Computed values

HSE06 predicts that monoclinic Tl$_2$CrPaSe$_4$ in P2/m, No. 10 has a calculated band gap E$_g$ of 0.1 eV.
r2SCAN predicts that hexagonal SrAg$_2$Zn$_3$ in P6/mmm, No. 191 has a free-carrier plasma frequency of 6.51 eV, a r.m.s. Fermi speed of 8.70 ×10⁵ m/s, a ρ$_0$ × λ of 11.2 ×10⁻¹⁶ Ω m², a lowest Drude plasma frequency of 6.13 eV, an ω$_p$,max of 7.20 eV and a ρ × λ (best axis) of 9.86 ×10⁻¹⁶ Ω m².
r2SCAN+U gives monoclinic K$_2$Co$_2$PdO$_6$ in C2/m, No. 12 a CBM effective mass of 3.10 m_0.
r2SCAN gives cubic YCuZnAl in F-43m, No. 216 a Re(ε) at 633 nm of 11 and an ε$_2$ at 633 nm of 29.
r2SCAN predicts that tetragonal VRhPt$_6$ in P4/mmm, No. 123 has a DOS at E$_F$ with SOC of 1.27 per eV per atom and a cohesive energy E$_c$ including the spin-orbit interaction of 5.36 eV atom⁻¹.
r2SCAN predicts that tetragonal Ti$_5$Ni$_4$Ru in P4/mmm, No. 123 has a bulk modulus K of 183 GPa.
r2SCAN+rVV10 predicts that monoclinic Ag$_3$AuCl$_8$ in C2/m, No. 12 has a calculated E$_{gap}$ with SO coupling of 0.00 eV.
r2SCAN predicts that C19H18O in C2 has a bandgap (r2SCAN, SOC not included) of 2.74 eV.